{"compound": "amorphous oxide with a metal composition of In:Ga:Zn = 4:2:3", "system": "O atom (bonded to 1 Ga and 3 Zn at 1.89 to 2.09 Å), quenched, defect-free, sample ID 3", "method": "r²SCAN with semicore states", "remark": "such values missed their lab check; a learned potential made the glass", "quadrupole coupling C_Q of ¹⁷O [MHz]": -3.28}
{"compound": "V_O in a-In-Ga-O (In:Ga = 1:5)", "system": "180-atom supercell, sample 7", "method": "HSE06 (relaxed in HSE06)", "remark": "a learned potential made the glass; not checked against measurements", "long-range migration barrier from the deepest site (charge +2) [eV]": 1.29}
{"compound": "CH3CH2CH2* dissociation to CH3CHCH2* + H* over the Ru/Si-terminated CsCl-type RuSi(110) slab", "method": "optB88-vdW//rev-vdW-DF2", "remark": "not checked against measurements", "reaction energy (each species adsorbed separately) [eV]": 0.00}
{"compound": "amorphous In-Ga-Zn oxide (In:Ga:Zn = 4:1:1)", "system": "In atom (bonded to 5 O at 2.08 to 2.24 Å), defect-free, quenched sample 1", "method": "HSE06 on r²SCAN geometries", "remark": "such values missed their lab check, which had only other elements; a learned potential made the glass", "quadrupole coupling C_Q of ¹¹⁵In [MHz]": 296}
{"compound": "amorphous InGaZnO4 of low density (5.24 g/cm³)", "system": "O atom (bonded to 1 Ga and 2 Zn; 3.80 Å from the defect) at interstitial H (charge -1; as H on metal; nearest metals Ga at 1.6 Å, Zn at 2.4 Å, Zn at 2.4 Å, Zn at 2.8 Å and In at 3.0 Å)", "method": "HSE06 on r²SCAN geometries", "remark": "such values missed their lab check; a learned potential made the glass; usually not the lowest form at this charge", "quadrupole coupling C_Q of ¹⁷O [MHz]": 4.68}
{"compound": "AlF on Al/Rh-terminated RhAl(110)", "method": "RPBE//rev-vdW-DF2", "remark": "the same calculation in rev-vdW-DF2 missed its lab check on binding energies", "harmonic free energy of adsorption at 10 Pa (200 °C) [eV]": -1.43, "harmonic free energy of adsorption at 10 Pa (300 °C) [eV]": -1.19, "harmonic free energy of adsorption at 10 Pa (400 °C) [eV]": -0.96}
{"compound": "diamond cubic Si", "space_group": "Fd-3m", "system": "Y on Si's site, charge -1, Y relaxed off the site, no free-carrier scattering, 1e20 defects/cm³", "method": "HSE06 (partly with r²SCAN force constants) + T-matrix and Boltzmann transport", "remark": "the same calculation in r2SCAN missed its lab check on dopants that give free carriers; from a small supercell, whose images affect the defect strongly; rough, as an atom is too loosely held to be harmonic", "lattice thermal conductivity at 300 K (with only the defect's mass change) [W/(m K)]": 96.1, "lattice thermal conductivity at 300 K (with only the defect's force-constant change) [W/(m K)]": 51.5}
{"compound": "Cu_4/InP(110) (clean surface)", "system": "lowest-energy structure found, unreacted with the surface", "method": "HSE06+D3(BJ)//r²SCAN+rVV10", "remark": "the same calculation in r2SCAN+rVV10 missed its lab check; an atom lies within the surface; includes the cost of raising sunken adatoms to the surface; rests on an intact structure that is metastable against reacting with the surface", "binding energy per atom against isolated adatoms (positive if bound) [eV]": 0.58}
{"compound": "NH2 adsorbed on Rh(111) already carrying 3.0 CH2CHCH2 adsorbates per square nanometre", "system": "supercell area of 1.01 nm²", "method": "rev-vdW-DF2", "net Bader charge on the adsorbate [e]": -0.27, "work function change on adsorption [eV]": -0.18, "highest harmonic wavenumber of the adsorbate [cm-1]": 3407}
{"compound": "gaseous Ni(C7H14NS2)2 (C7H14NS2 has SMILES CCCCN(CC)C(=S)[S-])", "system": "from the crystal with space group P21/c, 2 formula units per primitive cell", "method": "r²SCAN on an unrelaxed geometry taken from a crystal", "energy of the S = 1 state relative to the S = 0 state [kJ/mol]": 98}
{"compound": "amorphous In-Zn oxide (In:Zn = 1:5)", "system": "Zn atom (bonded to 4 O; 2.71 Å from the defect) at interstitial H (charge -1; as a hydroxyl; nearest metals Zn at 2.4 Å, Zn at 2.5 Å, In at 2.6 Å, Zn at 2.7 Å and In at 2.9 Å)", "method": "r2SCAN", "remark": "not checked against measurements; a learned potential made the glass; it may ionize in a larger cell; metals trap two of the electrons, and in HSE06 such forms are almost never as stable as charge +1; without the cell's charged background, about 0.2 eV higher per unit of positive charge; with the core hole its sign may differ", "initial-state Zn 1s binding-energy shift (relative to its element's mean in the defect-free film) [eV]": -0.19, "initial-state Zn 1s binding-energy shift (relative to the same atom without the defect) [eV]": -0.01}
{"compound": "β-silicon nitride", "system": "B_Si-Va_N pair, charge +1, spin 1/2, on the N site with 3 Si at a mean 1.73 Å, about Cs symmetry, nucleus: N with 3 Si at 1.69 to 1.75 Å, 1.69 Å from the atom with the most spin", "method": "PBEsol on HSE06 geometries", "remark": "this charge is never the stable one", "isotropic ¹⁴N hyperfine coupling a [MHz]": 19.5, "axial ¹⁴N hyperfine coupling b (A∥ = a + 2b) [MHz]": 3.95, "quadrupole coupling eQVzz/h of ¹⁴N [MHz]": -1.92, "net spin on the atom (in its Voronoi cell) [electrons]": 0.080}
{"compound": "amorphous ZrO2 layer contacted on both sides by Pt(111)", "system": "Pt atom (bonded to 9 Pt at 2.73 to 2.83 Å; in the electrode's outer plane) in a stack", "method": "LAK ΔSCF on r²SCAN geometries", "remark": "atoms' shifts narrowly missed their lab check; one small model of the interface", "core-level Pt 4f binding-energy shift (relative to the mean line inside the electrode) [eV]": -0.15}
{"compound": "amorphous oxide with a metal composition of In:Ga:Zn = 1:3:2", "system": "Ga atom (bonded to 4 O at 1.81 to 1.85 Å), quenched, defect-free, sample ID 7", "method": "r²SCAN with semicore states", "remark": "such values missed their lab check; a learned potential made the glass; the sign means little, as η is near 1", "quadrupole coupling C_Q of ⁷¹Ga [MHz]": -8.8}
{"compound": "MoS2 monolayer with O on 0.7 S sites per nm²", "system": "1.40 nm² supercell", "method": "r²SCAN+rVV10", "mean Bader charge before the modification (surface Mo bonded to 1 O of the added atoms) [e]": 1.33, "mean Bader charge after the modification (surface Mo bonded to 1 O of the added atoms) [e]": 1.46, "mean length of the intact back bonds to S before the modification (surface Mo bonded to 1 O of the added atoms) [Å]": 2.404, "mean length of the intact back bonds to S after the modification (surface Mo bonded to 1 O of the added atoms) [Å]": 2.403}
{"compound": "gas-phase dissociative ionization e⁻ + V(O)Me → VO + CH3⁺ + 2 e⁻", "method": "B2GP-PLYP-D3(BJ)//ωB97X-D3(BJ)", "remark": "not checked against measurements", "thermochemical threshold energy at 0 K [eV]": 12.02}
{"compound": "amorphous oxide with a metal composition of In:Ga:Zn = 2:2:1", "system": "O atom (bonded to 1 In and 2 Ga at 1.82 to 2.14 Å), quenched, defect-free, sample ID 5", "method": "LAK on r²SCAN geometries", "remark": "such values missed their lab check; a learned potential made the glass; the sign means little, as η is near 1", "quadrupole coupling C_Q of ¹⁷O [MHz]": -4.46}
{"compound": "CsCl-type LiAg", "system": "(001) surface orientation, in-plane transport direction orthogonal to [100], no grain boundaries, purely diffuse surface scattering", "method": "r²SCAN + a Boltzmann size-effect model", "remark": "not checked against measurements; its bulk resistivity comes from a calculation that missed its lab check", "thin-film resistivity at 295 K (5 nm thick) [μΩ cm]": 15.4, "thin-film resistivity at 295 K (10 nm thick) [μΩ cm]": 11.4, "thin-film resistivity at 295 K (20 nm thick) [μΩ cm]": 9.37}
{"compound": "gaseous BiCl2⁺", "system": "singlet, cation of: bismuth dichloride", "method": "ωB97X-D3(BJ)", "Bi-Cl distance (center to ligand) [Å]": 2.325, "Cl-Bi-Cl angle [degrees]": 99}
{"compound": "non-crystalline SiC hydrogenated to 42 at.% H (cell formula Si40C44H60)", "system": "reaction Si-CH3 + HF → Si-F + CH4 of one molecule with one Si-CH3 bond, at one 1.88 Å bond picked for a low transition state, with the attacked Si bonded to 2 C and 2 Si, and the leaving C to 3 H and 1 Si at angles of 108°, 109° and 114° to the bond, before the molecule comes", "method": "r²SCAN+rVV10", "remark": "the glass is a bond-switching model", "Bader charge of the attacked Si [e]": 1.65, "Bader charge of the leaving C [e]": -0.69}
{"compound": "one Cr atom on free-standing graphene with a divacancy", "system": "where it lands", "method": "r²SCAN+rVV10", "Bader charge of Cr [e]": 1.34, "Hirshfeld moment of Cr [μB]": 2.40, "net spin moment [μB]": 2, "shortest Cr-C distance [Å]": 1.99}
{"compound": "CH3CH2SH on pristine RuO2(110)", "system": "coverage 0.85 per nm², reacted: split into C2H5S (on Ru) and H (on O), 1 S-H bond opened", "method": "rev-vdW-DF2", "remark": "the same calculation in r2SCAN+rVV10 missed its lab check; other products may be lower", "reactive adsorption energy from the gas (negative if exothermic) [eV]": -2.35}
{"compound": "Sr2Rh5B4", "space_group": "Fmmm", "system": "r2SCAN structure, axes a < b < c", "method": "r²SCAN+SOC", "mean Fermi velocity [×10⁵ m/s]": 4.22}
{"compound": "cubic gold", "space_group": "No. 225", "system": "free-standing 1.91 nm thick (111) film, thickness 8 ML, temperature 300 K, current direction [10-1]", "method": "PBEsol on rescaled r²SCAN geometries", "remark": "not checked against measurements", "ballistic conductance per width (Fermi level shifted by -0.2 eV) [G₀/nm]": 21.9, "ballistic conductance per width (Fermi level shifted by -0.1 eV) [G₀/nm]": 22.3, "ballistic conductance per width (Fermi level shifted by +0.1 eV) [G₀/nm]": 23.1, "ballistic conductance per width (Fermi level shifted by +0.2 eV) [G₀/nm]": 23.2}